DFT results

Within r²SCAN+rVV10//rev-vdW-DF2, the reaction Rh(CH3NC(CH2)NCH3)(CO)2* → Rh(CO)2* + CH3NC(CH2)NCH3* on Si-terminated MnP-type RhSi(011) (axes b < a < c) (remark: the same calculation in rev-vdW-DF2 missed its lab check) is found to have an activation barrier relative to the adsorbed reactant of 0.34 eV.
Within HISS, O vacancy close to the Al₀.₂₅Ga₀.₇₅N(0001)/Al₂O₃ interface (3.2 Å deep in a-Al₂O₃ on N-face Al₀.₂₅Ga₀.₇₅N (000-1), interface 2, 3 Al neighbours) (remark: one site in one model; the same calculation in HSE06 missed its lab check) is found to have an E(+1/0) − E_V, with E_V of Al₀.₂₅Ga₀.₇₅N of 4.04 eV.